formula  system  method  remark  energy of the heaped or upright form less the flat-lying form [eV]
adsorbed tungsten cluster of 5 atoms on clean TiN(100)  not reacted with the substrate  RPBE  the same calculation in r2SCAN+rVV10 missed its lab check; the program warned about an electronic state  -0.99